DFT results

Ag16In15OsTe24Se8 (space group No. 1) / r²SCAN+rVV10 / mean atomic volume: 31.6 Å3/atom